Calculated properties

formula & space group & method & density of states within about 0.2 eV of the Fermi level [states/eV per atom] & mean Fermi velocity [10⁵ m/s] \\
\hline
La$_2$IrTe & R$\bar{3}$m & DFT (LDA) & 0.603 & 4.522 \\
Ta$_2$Ge & I4/mmm & hybrid DFT (HSE06) & 0.294 & 7.447 \\